WC-type ruthenium monoboride, (11-20) surface, 7.1-Å-thick slab by SevenNet-0 (machine-learned potential) -> surface energy σ 2.47 J/m^2
MoSi2-type OsAl<sub>2</sub>, (001) surface, 12.4-Å-thick slab by WC (remark: doubtful: it includes the strain energy of another functional's geometry) -> surface energy σ 2.10 J/m^2
Ru2RhAl3 (space group P4/mmm), (110) surface, 8.4 Å film by PET-OMat-S (machine-learned potential) -> surface energy σ 2.06 J/m^2
BaAuNiSn<sub>2</sub> (space group P4/nmm, No. 129), (100) surface, 4.7-Å-thick slab by PBEsol -> surface energy σ 0.73 J/m^2
Sc<sub>2</sub>MnRh<sub>3</sub> (space group Cmmm, No. 65), (100) surface, 4.4-Å-thick slab by HSE06 (remark: doubtful: it includes the strain energy of another functional's geometry) -> surface energy σ 1.77 J/m^2
KAlTi<sub>2</sub>O<sub>6</sub> (space group C2/c, No. 15), (010) surface, 11.4-Å-thick slab by HSE06 -> surface energy σ 1.25 J/m^2
CaSn<sub>4</sub>Se<sub>6</sub> (space group Cmm2, No. 35), (100) surface, 8.7-Å-thick slab by PET-OMat-S (machine-learned potential) -> surface energy σ 0.19 J/m^2
Hf<sub>2</sub>Au<sub>3</sub> (space group I4/mmm, No. 139), (110) surface, 4.9-Å-thick slab by PET-OMat-S (machine-learned potential) -> surface energy σ 1.20 J/m^2
Ni<sub>2</sub>CuIn (space group I-4m2, No. 119), (100) surface, 3.7-Å-thick slab by HSE06 (remark: doubtful: it includes the strain energy of another functional's geometry) -> surface energy σ 1.42 J/m^2
In2GaAlTe4 (space group I-42m), (100) surface, 12.4 Å film by N12 (remark: doubtful: it includes the strain energy of another functional's geometry) -> surface energy σ 0.10 J/m^2
Sc<sub>6</sub>Ag<sub>5</sub>Sn (space group Immm, No. 71), (001) surface, 21.7-Å-thick slab by HSE06 (remark: doubtful: it includes the strain energy of another functional's geometry) -> surface energy σ 1.29 J/m^2
NiCuAl<sub>3</sub> (space group R3m, No. 160), (11-20) surface, 4.2-Å-thick slab by SevenNet-0 (machine-learned potential) -> surface energy σ 1.32 J/m^2